DFT results

We ran DFT (PBEsol) on interstitial Zn in MgO (Fm-3m) (neutral) and found that its on-site force constant of Zn (softest direction) is 11.1 eV/Å², its on-site force constant of Zn (intermediate direction) is 11.1 eV/Å² and its on-site force constant of Zn (stiffest direction) is 22.4 eV/Å².